{"compound": "rock-salt NaCl", "system": "pressure: 6 GPa", "method": "GGA-PBEsol", "Poisson's ratio νH in the Hill approximation": 0.314, "polycrystalline longitudinal elastic wave velocity vl [km s⁻¹]": 5.615, "shear sound speed (polycrystalline) [km s⁻¹]": 2.923, "θD^el [K]": 366.8, "lab value": "NaCl (Fm-3m) at ambient pressure: Debye temperature = 321 K (0 K); NaCl (halite, Fm-3m) at ambient pressure: Poisson's ratio = 0.252, longitudinal speed of sound = 4.5 km/s, transverse speed of sound = 2.628 km/s"}